Computed values

At the PBEsol level, a (001) slab of Mo2W (parent-cubic {110} orientation, with a thickness of about 13 Å) shows a mean density of states in a window of roughly ±0.2 eV centred on E_F of 0.768 states/eV per atom.